With hybrid DFT (HSE06), we obtain for an Al-for-Ga substitution (AlGa) (site 2 of 3) in In3Ga3PAs5 in Cm (1-in-9 replacement) a substitution energy E_sub of -0.35 eV.